Calculated properties

AuBiS2 [P3m1] by revPBE+D3(BJ) => mean density of states in a window of roughly ±0.2 eV centred on EF 0.282 states/eV per atom, Fermi velocity averaged over the Fermi surface 5.014 10⁵ m/s